Simulation summary

[hybrid DFT (HSE06)] HfGeP (space group P4/nmm): mean density of states in a window of roughly ±0.2 eV centred on E_F = 0.285 states/eV per atom